1. TiNb2C3 (C2/m): isotropic Eliashberg theory in PBEsol superconducting temperature by isotropic Eliashberg theory 5.1 K
2. rock-salt SnAs (Fm-3m): isotropic Eliashberg theory in r²SCAN superconducting temperature by isotropic Eliashberg theory 1.6 K [experiment: superconducting temperature = 3.5 K (NaCl structure)]
3. Nd3Th (R-3m): isotropic Eliashberg theory in r²SCAN superconducting temperature by isotropic Eliashberg theory 6.1 K
4. PdV2S6 (C2/m), spin-orbit: if heavy: isotropic Eliashberg theory in r²SCAN superconducting temperature by isotropic Eliashberg theory 0.0 K
5. CN2OSc4 (P4/mmm, no. 123), spin-orbit: if heavy: isotropic Eliashberg theory in r²SCAN superconducting temperature by isotropic Eliashberg theory 0.0 K
6. HfN4Ti3 (Pm-3m, no. 221), spin-orbit: if heavy: Eliashberg theory (on r²SCAN's linear response, with PBEsol's spin-orbit correction) superconducting temperature by isotropic Eliashberg theory 13.9 K, superconducting temperature by anisotropic Eliashberg theory in r2SCAN, with any correction for spin-orbit coupling 14.4 K, electron-phonon coupling λ 0.87, logarithmic mean energy of the phonons that couple in r2SCAN, with any correction for spin-orbit coupling 27.5 meV, Sommerfeld coefficient γ in r2SCAN, with any correction for spin-orbit coupling 14.69 mJ/(mol K²), London penetration depth without defects in r2SCAN, with any correction for spin-orbit coupling 35 nm
7. Mo3Si3Tc2 (I4/m, no. 87), spin-orbit: if heavy: isotropic Eliashberg theory in r²SCAN superconducting temperature by isotropic Eliashberg theory 15.3 K
8. Li3Mo2N4 (R-3m, no. 166), spin-orbit: if heavy: isotropic Eliashberg theory in r²SCAN superconducting temperature by isotropic Eliashberg theory 1.1 K
9. B2N3Ni2Y3 (I4/mmm, no. 139), spin-orbit: if heavy: isotropic Eliashberg theory in r²SCAN superconducting temperature by isotropic Eliashberg theory 1.0 K
10. Ta2Nb2In (I4/mmm): isotropic Eliashberg theory in r²SCAN superconducting temperature by isotropic Eliashberg theory 1.9 K
11. B4Rh5Sr2 (Fmmm, no. 69), spin-orbit: if heavy: isotropic Eliashberg theory in r²SCAN superconducting temperature by isotropic Eliashberg theory 6.1 K
12. Ge4Ta3Y2 (P21/c, no. 14): isotropic Eliashberg theory in r²SCAN superconducting temperature by isotropic Eliashberg theory 0.0 K
13. Ti4SiN3 (P63/mmc): isotropic Eliashberg theory in PBEsol superconducting temperature by isotropic Eliashberg theory 3.6 K
14. Nb4Ti (I4/m, no. 87): isotropic Eliashberg theory in PBEsol superconducting temperature by isotropic Eliashberg theory 18.0 K
15. Nb4C2NCl2 (P-3m1), spin-orbit: if heavy: isotropic Eliashberg theory in r²SCAN superconducting temperature by isotropic Eliashberg theory 17.6 K
16. antiperovskite InLa3O, spin-orbit: if heavy: isotropic Eliashberg theory in r²SCAN superconducting temperature by isotropic Eliashberg theory 0.0 K [experiment: superconducting temperature = 10 K (perovskite)]